Calculated properties

ordered Ca3Sb0.5As1.5 (Cmc21, no. 36) by r²SCAN+rVV10 -> main component Vzz of the EFG tensor at Sb 14.7 ×10²¹ V/m², asymmetry parameter η of the Sb EFG tensor 0.62, absolute value of eQV_zz/h at the antimony nucleus 193 MHz, Sb NQR frequency ν_NQR (highest line) 54.4 MHz
Y2SiSe (C2/c, no. 15) by DFT-r2SCAN -> orbital-resolved DOS at EF for Y 4d (eV⁻¹ per Y atom) 0.14, orbital-resolved DOS at EF for Si 3p (eV⁻¹ per Si atom) 0.21, orbital-resolved DOS at EF for Se 4p (eV⁻¹ per Se atom) 0.044
Ga2SrI4 (C2/m, no. 12) by r²SCAN+rVV10 -> energy offset between the first and second valence bands 0.44 eV
Ru4LaB4 (P42/n, no. 86) by DFT-r2SCAN -> reflectivity at 450 nm 51 %, reflectivity at 550 nm 50 %, reflectivity at 633 nm 52 %, reflectivity at 650 nm 52 %